missing O atom near the interface of amorphous HfO₂ with amorphous InGa₃Zn₂O₈, in the amorphous InGa₃Zn₂O₈, 6.3 Å away from interface 1 / HISS (remark: one site in one model; shallow levels aren't counted; a nearby site is lower; a lower state of another sort isn't counted; a lower structure may be missing) / stable charge with the Fermi level at the VBM of amorphous InGa3Zn2O8: 2 e / stable charge with the Fermi level at the CBM of amorphous InGa3Zn2O8: 0.00 e
substitutional W on an Ga site near the amorphous Al₂O₃/amorphous InGa₃Zn₂O₈ interface, in the amorphous InGa₃Zn₂O₈, 6.3 Å away from interface 1 / TASK (remark: one site in one model; shallow levels aren't counted; includes a wider rearrangement of the stack) / stable charge with the Fermi level at the VBM of amorphous InGa3Zn2O8: 3 e / stable charge with the Fermi level at the CBM of amorphous InGa3Zn2O8: 1 e